Simulation summary

r²SCAN-D4/SMD//B3LYP-D4 predicts that the oxidation by H2O2(aq) combined with H3O⁺ of the indium-arsenic bond in the In(OH)2(H2O)-AsH2 cluster used to model InAs (multi-step oxidation pathway, 3 extra explicit waters, 1 mol L⁻¹ pre-associated etchant) (remark: this method missed its lab check; the vibrations don't confirm a saddle; includes the metal's uptake of water; the metal may hold too few waters) has a ΔG(isolated reactants → In–As cleavage TS4) at 25 °C of -303.2 kJ/mol. ωB97M-V/C-PCM//B3LYP-D4 gives the Si–O bond-breaking reaction of the HF2⁻ anion with the tin silicate cluster Si(OH)3-OSn(OH)3 in water (with 3 extra explicit water molecules and 1 M etchant, via an associative route) (remark: this method missed its lab check; includes the metal's uptake of water; the metal may hold too few waters; forms with a further bridge, which can be much lower, were left out) a relative Gibbs free energy of transition state 4 at 25 °C (Si–O bond cleavage and H transfer, separated reactants = 0) of -30.3 kJ/mol and a relative Gibbs energy of the post-reaction complex (25 °C, separated reactants as zero) of -61.2 kJ/mol. r²SCAN-D4/SMD//B3LYP-D4 predicts that the hydrolytic cleavage by H3O⁺(aq) of the Si–O bond in Si(OSiH3)2(NH2)-OSiH3 (a molecular model of SiO_xN_y) (with 3 extra explicit water molecules and 1 M etchant, via an associative route) (remark: this method missed its lab check) has a ΔG(isolated reactants → Si–O cleavage TS4) at 25 °C of 26.3 kJ/mol and a relative Gibbs energy of the post-reaction complex (25 °C, separated reactants as zero) of 8.5 kJ/mol. ωB97M-V/C-PCM//B3LYP-D4 gives GeCl2(OH)–OGeH3 + H2O (aqueous Ge–O cleavage, GeO2 cluster model) (associative mechanism, in pure water, 3 extra water molecules treated explicitly) (remark: this method missed its lab check) a ΔG(isolated reactants → Ge–O cleavage TS4) at 25 °C of 24.7 kJ/mol and a relative Gibbs energy of the post-reaction complex (25 °C, separated reactants as zero) of 17.9 kJ/mol. ωB97M-V/C-PCM//B3LYP-D4 gives aqueous-phase rupture of the Ge–O linkage in GeF3-OSiH3, a cluster mimicking the oxide on SiGe, by the OH⁻ anion (with 3 extra explicit water molecules and 1 M etchant, via an associative route) (remark: this method missed its lab check) a ΔG(isolated reactants → Ge–O cleavage TS4) at 25 °C of -111.2 kJ/mol and a relative Gibbs energy of the post-reaction complex (25 °C, separated reactants as zero) of -124.7 kJ/mol. PBE0-D3(BJ)/SMD//B3LYP-D4 predicts that aqueous Si–N bond cleavage in Si(NH2)3-NH2 (Si3N4 cluster model) by H2O with the assistance of H3PO4 (with 3 extra explicit water molecules and 1 M etchant, via an associative route) (remark: this method missed its lab check) has a ΔG(isolated reactants → Si–N cleavage TS4) at 25 °C of -44.6 kJ/mol and a relative Gibbs energy of the post-reaction complex (25 °C, separated reactants as zero) of -135.4 kJ/mol. r²SCAN-D4/SMD//B3LYP-D4 gives aqueous acidic Si–N hydrolysis in a silicon nitride cluster model (ring Si(NH2)2NH(SiH2NH)2, site Si(NH2)2-NH, acid H3O⁺) (with 3 extra explicit water molecules and 1 M etchant, via an associative route) (remark: this method missed its lab check; in ωB97M-V/SMD it lies below a neighboring minimum, so is no barrier from that side) a TS4 Gibbs energy ΔG referenced to the separate reactants at 25 °C (transfer of hydrogen) of -10.3 kJ/mol and a ΔG‡ of TS5 measured from the separated reactants (H-transfer step, 25 °C) of -7.7 kJ/mol. PBE0-D3(BJ)/SMD//B3LYP-D4 gives Si–Sn bond cleavage in SiF3-SnH3 (a cluster model of SiGeSn) by OH⁻ in aqueous solution (with 3 extra explicit water molecules and 1 M etchant, via an associative route) (remark: this method missed its lab check; in ωB97M-V/SMD it lies below a neighboring minimum, so is no barrier from that side) a TS4 Gibbs energy ΔG referenced to the separate reactants at 25 °C (transfer of hydrogen) of -67.8 kJ/mol. ωB97M-V/SMD//B3LYP-D4 gives the aqueous cleavage of the Sb-O bond of Sb(OH)2-OSb(OH)2 (a cluster model of the native oxide of a III-V compound of Sb) by water (associative mechanism, in pure water, 3 extra water molecules treated explicitly) (remark: this method missed its lab check; no saddle was found, so a constrained structure stands in for it) a ΔG(isolated reactants → Sb–O cleavage TS4) at 25 °C of 25.6 kJ/mol. LC-ωPBE-D3(BJ)/SMD//B3LYP-D4 gives the aqueous cleavage of the Ge-Sn bond of GeF3-SnH3 (a cluster model of GeSn) by OH⁻ (3 further explicit waters, etchant at 1 mol/L, associative path) (remark: this method missed its lab check) a TS4 Gibbs energy ΔG referenced to the separate reactants at 25 °C (transfer of hydrogen) of 54.4 kJ/mol and a relative Gibbs energy of the post-reaction complex (25 °C, separated reactants as zero) of -53.2 kJ/mol. LC-ωPBE-D3(BJ)/SMD//B3LYP-D4 gives the hydrolytic ring opening of the silicon nitride model cluster Si(OH)2NH(SiH2NH)2 at the Si–N bond of Si(OH)2-NH with H3PO4 assistance in aqueous solution (with 3 extra explicit water molecules and 1 M etchant, via an associative route) (remark: this method missed its lab check) a ΔG(isolated reactants → Si–N cleavage TS4) at 25 °C of 30.2 kJ/mol and a relative Gibbs energy of the post-reaction complex (25 °C, separated reactants as zero) of -29.9 kJ/mol. ωB97M-V/C-PCM//B3LYP-D4 gives the wet-chemical oxidation of the Ge-Si bond in SiGe (GeH2(SiH3)-SiH3 cluster) by F⁻-containing aqueous H2O2 (multi-step oxidation pathway, 3 extra explicit waters, 1 mol L⁻¹ pre-associated etchant) (remark: this method missed its lab check) a Gibbs energy of the fourth transition state relative to the separated reactants (Ge-O forms, O-O breaks and H transfer, 25 °C) of 92.0 kJ/mol and a relative Gibbs energy of the post-reaction complex (25 °C, separated reactants as zero) of -382.8 kJ/mol. r²SCAN-D4/SMD//B3LYP-D4 predicts that the aqueous etch step in which HF breaks the Si-O bond in borosilicate glass modeled as the cluster SiF3-OB(OH)3⁻ (with 3 extra explicit water molecules and 1 M etchant, via an associative route) (remark: this method missed its lab check; in ωB97M-V/SMD it lies below a neighboring minimum, so is no barrier from that side) has a TS4 Gibbs energy ΔG referenced to the separate reactants at 25 °C (transfer of hydrogen) of -28.6 kJ/mol. LC-ωPBE-D3(BJ)/SMD//B3LYP-D4 gives the aqueous cleavage of the Si-N bond of Si(OH)3-NHSiH3 (a cluster model of silicon nitride) by HO2⁻ (keeping its O-O bond) (with 3 extra explicit water molecules and 1 M etchant, via an associative route) (remark: this method missed its lab check; in ωB97M-V/SMD it lies below a neighboring minimum, so is no barrier from that side) a ΔG(isolated reactants → Si–N cleavage TS4) at 25 °C of 20.3 kJ/mol. DLPNO-CCSD(T)/CBS//B3LYP-D4 plus ωB97M-V/SMD solvation gives the Si–N bond-breaking reaction between OH⁻ and a cluster mimicking silicon nitride (Si(OH)2F-NHSiH3) under aqueous conditions (with 3 extra explicit water molecules and 1 M etchant, via an associative route) (remark: this method missed its lab check) a ΔG(isolated reactants → Si–N cleavage TS4) at 25 °C of 3.8 kJ/mol and a relative Gibbs energy of the post-reaction complex (25 °C, separated reactants as zero) of -48.4 kJ/mol. ωB97M-V/SMD//B3LYP-D4 predicts that the aqueous cleavage of the Si-O bond of SiF2-O in the ring SiF2O(SiH2O)3 (a cluster model of SiO2) by acid hydrolysis with H3O⁺ (with 3 extra explicit water molecules and 1 M etchant, via an associative route) (remark: this method missed its lab check; in ωB97M-V/SMD it lies below a neighboring minimum, so is no barrier from that side; probably too high, as the hydronium must stay beside the bond) has a ΔG(isolated reactants → Si–O cleavage TS4) at 25 °C of 75.7 kJ/mol.